Ge-site Al in beta-trigermanium tetranitride in #176 was studied in r²SCAN with HSE06 band edges (remark: further charges may be stable), where its FWHM at 300 K of the luminescence from electron capture by a centre of charge 0 equals 0.55 eV.

Within r²SCAN with HSE06 band edges, O-site C in copper magnesium oxide Cu2MgO4 in #88 (remark: further charges may be stable) is found to have a full width at half maximum of the emission band at 300 K for hole capture at charge +1 of 0.26 eV.

Within DD-RSH-CAM, Mo on Si's site in HfSiO4 in I41/amd is found to have a FWHM at 300 K of the luminescence from electron capture by a centre of charge +1 of 0.86 eV.

Interstitial Ni in wurtzite AlN in P63mc was studied in hybrid DFT (HSE06), where its full width at half maximum of the emission band at 300 K for hole capture at charge 0 equals 0.68 eV.

A Sb-on-Ca antisite defect in CaAgSbTe3 in #11 was studied in r²SCAN+rVV10 with HSE06 band edges, where its full width at half maximum of the emission band at 300 K for hole capture at charge 0 equals 0.23 eV.

A Sc-on-Sb antisite defect in double perovskite Ca2ScSbO6 was studied in r²SCAN with HSE06 band edges (remark: further charges may be stable), where its FWHM at 300 K of the luminescence from electron capture by a centre of charge -1 equals 0.66 eV.

Within r²SCAN with HSE06 band edges, Al-site Cr in krieselite (Al2GeO4F2) (remark: further charges may be stable) is found to have a FWHM at 300 K of the luminescence from electron capture by a centre of charge +1 of 0.77 eV.

A Rb interstitial in RTP (RTP) was studied in r²SCAN with HSE06 band edges (remark: further charges may be stable), where its full width at half maximum of the emission band at 300 K for hole capture at charge 0 equals 0.72 eV.

Within r²SCAN with HSE06 band edges, Ba-site Eu in barium aluminum oxide BaAl4O7 in #62 is found to have a FWHM at 300 K of the luminescence from electron capture by a centre of charge +1 of 0.63 eV.

Within hybrid DFT (HSE06), Nb on Zr's site in monoclinic ZrO2 in P21/c is found to have a full width at half maximum of the emission band at 300 K for hole capture at charge 0 of 0.67 eV.

Cr in an interstitial position in ceria (ceric oxide) was studied in r²SCAN with HSE06 band edges (remark: further charges may be stable), where its FWHM at 300 K of the luminescence from electron capture by a centre of charge +4 equals 0.48 eV.

A C vacancy defect in 10H-carborundum in #156 (1a site at (0, 0, 0.48)) was studied in r²SCAN with HSE06 band edges, where its full width at half maximum of the emission band at 300 K for hole capture at charge +1 equals 0.50 eV.